crystal  symmetry  system  theory  remark  defect formation enthalpy ΔHf [eV]
Cd2STe4Zn3  Cm, no. 8  point defect H(i)^0, 40-atom supercell, elemental reference states  PBEsol+D3  doubtful: it includes the strain energy of another functional's geometry  0.78
Y2Pt3CuGe4  P-4m2  neutral Y-on-Pt antisite (5-fold site), 30-atom cell, from the pure elements  HSE06  doubtful: it includes the strain energy of another functional's geometry  3.16
Au4BiPd3  I4/mmm, no. 139  point defect V(Pd)^0 (next to 8 Au and 4 Bi), 32-atom supercell, elemental reference states  SOGGA  doubtful: it includes the strain energy of another functional's geometry  0.60
GeMn2Ni5  Pbam, no. 55  point defect Ni(Ge)^0, 32-atom supercell, elemental reference states  PET-OMat-S (machine-learned potential)  -  0.52
Al3GaIn4N8  Cm, no. 8  point defect Ga(Al)^0 (site 1 of 3), 32-atom supercell, elemental reference states  HSE06  doubtful: it includes the strain energy of another functional's geometry  1.80
Ag4CaY3  P4/mmm, no. 123  point defect V(Ca)^0, 32-atom supercell, elemental reference states  PET-OMAD-S (machine-learned potential)  -  2.13
SSiY2  I41/amd, no. 141  point defect S(i)^0, 32-atom supercell, elemental reference states  LDA  doubtful: it includes the strain energy of another functional's geometry  -0.64
AgCl6Na2Pb  R3, no. 146  point defect V(Cl)^0 (site 2 of 2), 30-atom supercell, elemental reference states  PET-MAD-S 1.6 (machine-learned potential)  -  0.61
GePdPt  P31m, no. 157  point defect V(Pd)^0, 27-atom supercell, elemental reference states  PBEsol  -  1.03
GaPdY2  P21/m, no. 11  point defect V(Y)^0 (next to 4 Ga and 3 Pd), 32-atom supercell, elemental reference states  PBEsol  -  2.83
Bi3OSe3  P63/m, no. 176  point defect V(Bi)^0, 28-atom supercell, elemental reference states  LDA  doubtful: it includes the strain energy of another functional's geometry  0.77
HfO8SrV2  P-3m1, no. 164  neutral vanadium interstitial, 36-atom supercell, elemental reference states  MS-B86bl  doubtful: it includes the strain energy of another functional's geometry  1.34
Pt2Se4Te2Zr  P3m1, no. 156  point defect V(Zr)^0, 36-atom supercell, elemental reference states  HSE06+D3(BJ)  doubtful: it includes the strain energy of another functional's geometry  5.55
As2W  C2/m, no. 12  point defect W(As)^0 (8-fold site), As-rich environment, 36 atoms per supercell  r2SCAN+rVV10  -  2.67
AsO6Sr2Y  R-3, no. 148  point defect V(Sr)^0, 30-atom supercell, elemental reference states  r2SCAN  -  9.40
BCaCuN  P4/nmm, no. 129  point defect V(Cu)^0, 32-atom supercell, elemental reference states  MS1  doubtful: it includes the strain energy of another functional's geometry  0.90
O4TiZn2  Fd-3m, no. 227  point defect Ti(Zn)^0, 28-atom supercell, elemental reference states  PET-OMat-S (machine-learned potential)  -  -2.08
EuMoO4Cl  C2/m  neutral O vacancy (site 3 of 3), 28-atom cell, from the pure elements  PBEsol  -  1.59
Fe2CoNi3  Cmmm  neutral Co vacancy, 36-atom cell, from the pure elements  PET-OMat-S (machine-learned potential)  -  1.64
BaIn2O4  Fd-3m, no. 227  point defect V(Ba)^0, 28-atom supercell, elemental reference states  r2SCAN  -  8.70
AlCo2Mo  P4/mmm, no. 123  point defect V(Mo)^0, 32-atom supercell, elemental reference states  r2SCAN  -  3.34
MgSeTe3Zn3  Pmm2, no. 25  point defect Mg(i)^0, 32-atom supercell, elemental reference states  PET-OMat-S (machine-learned potential)  -  0.92
BaCa4Sr4  I4/mmm, no. 139  point defect N(i)^0, 27-atom supercell, elemental reference states  r2SCAN+SOC  doubtful: it includes the strain energy of another functional's geometry  -2.02
Hf2Ti2Al3  Cmmm  neutral Al vacancy, 28-atom cell, from the pure elements  PBEsol  -  2.67